Computed values

Calculations on Rb5Hg3F12 (P-62m) with DFT-HSE06 yield a calculated E$_{g}$ (one spin channel) of 4.73 eV.